orthorhombic LaO₃Tl (space group No. 62) / DFT-PBEsol / bulk modulus: 126 GPa
tetragonal In₃Ru₂ (space group No. 139) / r²SCAN+rVV10 / average volume per atom: 17.4 Å³ per atom
rhombohedral GeSnTe₂ (space group No. 160) / DFT-HSE06 / calculated smallest valence-to-conduction band separation at the same k-point: 0.77 eV / calculated band-gap energy (incl. SOC): 0.41 eV
In2Ti2O7 (space group Fd-3m) / DFT-r2SCAN / average volume per atom: 11.2 Å³ per atom
hexagonal AuIr₃Sn₄ (space group No. 194) / DFT-r2SCAN / average volume per atom: 20.2 Å³ per atom
triclinic Ca₁₃O₄₈Pb₂Tc₂Ti₁₅ (space group No. 1) / DFT-r2SCAN / shear modulus: 90 GPa / E: 228 GPa
cubic C₁₄Sc₃Ti₁₃ (space group No. 221) / DFT-r2SCAN / formation enthalpy: -0.85 eV/atom
Zr4W3Mo3Si2 (space group P-6m2), (10-11) surface / DFT-r2SCAN / surface energy σ: 2.58 J/m^2